Formula & Symmetry & System & Theory & Result & lab value \\
\hline
trigonal Hf1 Pt1 Se6 Zr1 & P3m1 & +1% biaxial (0001) strain at constant perpendicular cell length & DFT-HSE06 & calculated direct gap E_g,dir 1.376 eV & - \\
trigonal ordered In0.875Al0.125N & P3m1 & - & SCAN0 & calculated direct gap E_g,dir 1.767 eV & - \\
monoclinic Ba1 Cl5 La1 & C2/c & - & GW (G₀W₀@HSE06) & calculated direct gap E_g,dir 6.948 eV & - \\
SnSiGe2 & P-4m2 & -2.25% biaxial strain in the (001) plane & TASK & calculated direct gap E_g,dir 0.978 eV & - \\
Rb2CdZrO4 & I-4 & on the lattice of K2CdZrO4 & optB86b-vdW & calculated direct gap E_g,dir 3.215 eV & - \\
B1 BaTe & - & - & RS-DDH & calculated direct gap E_g,dir 2.968 eV & - \\
orthorhombic ordered In0.25Ga0.25Al0.5N & Amm2 & - & DFT-HSE06 & calculated direct gap E_g,dir 2.899 eV & - \\
monoclinic C2 Ca1 N2 Se2 & C2/c & +3.6% axial strain along [010] at fixed cross-section & PBEsol+D3(BJ) & calculated direct gap E_g,dir 3.011 eV & - \\
1T-Sc2CCl2 & - & - & HISS & calculated direct gap E_g,dir 2.433 eV & - \\
hexagonal Cd1 Mg2 O3 & P-6m2 & - & M11 & calculated direct gap E_g,dir 8.321 eV & - \\
orthorhombic C1 N4 Si2 & Aea2 & (001) biaxial strain, ε = +0.5% & SCAN0 & calculated direct gap E_g,dir 6.913 eV & - \\
rhombohedral K1 O1 Rb1 & R-3m & - & DFT-HSE06 & calculated direct gap E_g,dir 3.086 eV & - \\
monoclinic ordered Na0.5Rb0.5LaTe2 & P2/m & - & B3LYP & calculated direct gap E_g,dir 2.791 eV; VRH shear modulus G 13.29 GPa; Young's modulus E in the Hill approximation 33.62 GPa; polycrystalline Poisson's ratio ν (Hill average) 0.265; polycrystalline longitudinal sound velocity 3.007 km/s; speed of sound (shear waves, polycrystal) 1.701 km/s & - \\
rhombohedral Na3 P1 S1 Se3 & R3m & - & PBEsol+SOC & calculated direct gap E_g,dir 1.241 eV & - \\
orthorhombic Be1 S4 Se1 Zn4 & Imm2 & - & DFT-HSE06 & calculated direct gap E_g,dir 3.348 eV & - \\
triclinic Ag3 Cu1 Se6 Si2 & P1 & - & DD-r2SCANH & calculated direct gap E_g,dir 1.909 eV & - \\
Hf2TiGeO8 & Cmm2 & - & DFT-r2SCAN & calculated direct gap E_g,dir 2.615 eV & - \\
orthorhombic Au1 Cd1 Cs1 Se2 & Cmme & (001) biaxial strain, ε = -1.5% & DFT-PBEsol & calculated direct gap E_g,dir 1.872 eV & - \\
monoclinic As1 Lu1 O6 Sr2 & C2/m & - & MS0 & calculated direct gap E_g,dir 4.096 eV & - \\
monoclinic O6 Sr1 Ta2 & C2/m & - & r2SCAN-L & calculated direct gap E_g,dir 4.268 eV & O6 Sr1 Ta2 (orthorhombic, Pnma): band gap = 4.4 eV \\
tetragonal Al1 Nb1 O4 & I4_1md & [001]–[100] shear strain: +1.5% & DFT-HSE06 & calculated direct gap E_g,dir 3.762 eV; E(ε) − E(0) 0.893 meV/atom; shear stress τ 1.850 GPa & - \\
orthorhombic Hg1 Pb2 S3 & Cmcm & - & DFT-HSE06 & calculated direct gap E_g,dir 1.453 eV & - \\
Ga2Al2PSb3 & Cm & - & DFT-HSE06 & calculated direct gap E_g,dir 1.071 eV; harmonic average of the effective mass of holes over crystal directions 0.173 m_0 & - \\
tetragonal ordered Cd0.5Mg0.5S & P4/mmm & - & TM & calculated direct gap E_g,dir 1.799 eV & - \\